Computed values

DFT (r2SCAN) predicts that HgSnF6 (space group R-3, No. 148) has a calculated smallest direct gap of 3.109 eV. B1WC predicts that CuAg3Zn2Si2S8 (space group P1) (+2% uniaxial strain along [010]) has a calculated smallest direct gap of 2.393 eV. hybrid DFT (HSE06) predicts that Sr4ZnCdSi4O2S12 (space group P-4, No. 81) (under uniaxial strain of +1% in the [100] direction) has a calculated smallest direct gap of 4.479 eV, a hole effective mass (harmonic mean over directions) of 1.331 m0, a ΔE vs. the undeformed cell of 0.462 meV/atom and a uniaxial tensile stress (negative in compression) of 0.640 GPa. hybrid DFT (HSE06) predicts that Cd4SnTe5 (space group Imm2, No. 44) has a calculated smallest direct gap of 1.833 eV.